{"formula": "dried amorphous SiO2, with strained, exposed Si and 1.4 free OH per nm²", "case": "reaction [C2H6N]* + MoO2Cl2 → Cl* + [C2H6N]MoO2Cl at a full inhibitor layer of (dimethylamino)trimethylsilane (bound by SiMe3(NMe2) → SiC3H9* + C2H6N*; 0.7 per nm²), 1.45 nm² cell", "xc": "r2SCAN+rVV10", "remark": "one patch of a glass that a learned potential made; the slab has a lower form", "Bader atomic charge of the Si atom taking part in the reaction, at the transition state [e]": 3.24, "Bader atomic charge of the N atom taking part in the reaction, at the transition state [e]": -1.17, "Bader atomic charge of the Mo atom taking part in the reaction, at the transition state [e]": 2.48, "Bader atomic charge of the Cl atom taking part in the reaction, at the transition state [e]": -0.74}
{"formula": "amorphous Si3N4 film surface with NH2 and NH site densities of 4.3 and 4.3 nm⁻², respectively", "case": "reaction [C4H7O2]* + MoO2Cl2 → Cl* + [C4H7O2]MoO2Cl at a full inhibitor layer of butanoic acid (bound by nPrCOOH + NH2* → C4H7O2* + NH3; 4.3 per nm²), less one molecule per cell,, 1.16 nm² supercell", "xc": "r2SCAN+rVV10", "remark": "an unconfirmed saddle; one patch of a glass that a learned potential made; the slab has a lower form", "Bader atomic charge of the Si atom taking part in the reaction, at the transition state [e]": 3.09, "Bader atomic charge of the O atom taking part in the reaction, at the transition state [e]": -1.25, "Bader atomic charge of the Mo atom taking part in the reaction, at the transition state [e]": 2.56, "Bader atomic charge of the Cl atom taking part in the reaction, at the transition state [e]": -0.75}